formula; case; theory; remark; result
perovskite-phase KTaO₃ with Nb occupying 4 of the Ta sites in 8 formula units; one special quasirandom structure, stress-free, monoclinic Cc; r2SCAN+rVV10; not checked against measurements; "O character of the VBM 1; fractional contribution of niobium to the conduction band edge 0.57; fractional contribution of tantalum to the conduction band edge 0.32; fractional contribution of oxygen to the conduction band edge 0.10"
rutile-phase TiO₂ containing 1 B in place of Ti and 1 F in place of O per 16 formula units; most favorable arrangement found, P1 symmetry, no external stress; r2SCAN+rVV10; "not checked against measurements; the rutile cell can't hold a distortion that may lower it"; "O character of the VBM 0.97; fractional contribution of titanium to the conduction band edge 0.95; fractional contribution of oxygen to the conduction band edge 0.05"
perovskite SrTiO₃ with 4 Sr replaced by Ba and 4 Ti by Zr in a supercell of 8 formula units; one quasirandom arrangement, vanishing stress tensor, sp. gr. P1; r2SCAN+rVV10; not checked against measurements; "O character of the VBM 0.97; fractional contribution of titanium to the conduction band edge 0.81; fractional contribution of zirconium to the conduction band edge 0.09; fractional contribution of oxygen to the conduction band edge 0.08"
(110)-stacked superlattice of perovskite-structured BaTiO₃ and BaSnO₃; 3 and 1 cation planes in turn, stress-free, space group Pmm2; r2SCAN+rVV10; not checked against measurements; "O character of the VBM 0.99; fractional contribution of titanium to the conduction band edge 0.93; fractional contribution of oxygen to the conduction band edge 0.05"
(111)-oriented rock-salt MgO/ZnO superlattice; P-3m1 phase, 2/1 cation-layer periodicity, no external stress; r2SCAN+rVV10; not checked against measurements; "O character of the VBM 0.80; Zn character of the VBM 0.19; fractional contribution of oxygen to the conduction band edge 0.47; fractional contribution of zinc to the conduction band edge 0.35; fractional contribution of magnesium to the conduction band edge 0.18"
perovskite CaTiO3 with 1 C for Ti in 8 formula units; stress-free, space group P1; r2SCAN+rVV10; not checked against measurements; "O character of the VBM 0.95; fractional contribution of titanium to the conduction band edge 0.95"
perovskite SrTiO₃ with 2 Sr replaced by Bi and 2 Ti by Sc in a supercell of 8 formula units; one special quasirandom structure, stress-free, monoclinic Cc; r2SCAN+rVV10; not checked against measurements; "O character of the VBM 0.93; fractional contribution of titanium to the conduction band edge 0.90; fractional contribution of oxygen to the conduction band edge 0.07"
KNbO₃ crystallized in a perovskite lattice; (110) thin film, biaxial ε = -2%, SG Amm2; r2SCAN+rVV10; not checked against measurements; "O character of the VBM 1; fractional contribution of niobium to the conduction band edge 0.88; fractional contribution of oxygen to the conduction band edge 0.10"
Sr-alloyed rock-salt CaO containing 4 Sr in place of Ca per 16 formula units; one quasi-random cell, stress-free, space group Fmm2; r2SCAN+rVV10; not checked against measurements; "O character of the VBM 0.93; Sr character of the VBM 0.07; fractional contribution of calcium to the conduction band edge 0.67; fractional contribution of strontium to the conduction band edge 0.31"